[r²SCAN] hexagonal ScGaAl in P-6m2, #187: volume per atom = 17.7 A^3/atom
[PET-MAD-S 1.6+D3(BJ) (machine-learned potential)] InGa4BSb6 in P3m1: stiffness matrix element C44 = 26.64 GPa, Poisson's ratio (Hill) = 0.263, empirical-model Hv = 4.585 GPa, longitudinal acoustic velocity (polycrystalline average) = 4.067 km/s, shear sound speed (polycrystalline) = 2.306 km/s, θ_D from elastic constants = 252.9 K
[HSE] tetragonal ZrRu4Ga3 in P4/mmm, #123: volume per atom = 14.3 A^3/atom
[SevenNet-0 (machine-learned potential)] monoclinic ordered Al1.5Ga0.5S2Te in Cm, #8: VRH shear modulus G = 13.91 GPa, aggregate Young's modulus Y (VRH) = 35.49 GPa, Poisson's ratio (Hill) = 0.276, longitudinal acoustic velocity (polycrystalline average) = 3.623 km/s, shear sound speed (polycrystalline) = 2.015 km/s, θ_D from elastic constants = 225.8 K
[HSE] tetragonal Zr2TiCu in P4/mmm, #123, +3% biaxial strain in the (100) plane, other dimensions held (remark: without LO-TO splitting): highest phonon wavenumber at q = 0 (without LO–TO splitting) = 219 cm^-1
[GGA-PBEsol] rhombohedral RuPt2Al4 in R-3m, #166: lowest zone-centre optic mode frequency (negative when imaginary) = 92.93 cm^-1
[r²SCAN] hexagonal MgCN2 (magnesium cyanamide) in P63/mmc, #194, at 3 GPa: theoretical energy gap = 4.08 eV
[r2SCAN+SOC] cubic MgRh2In in Fm-3m, #225 (remark: doubtful): ⟨v_F⟩ = 7.220 10⁵ m/s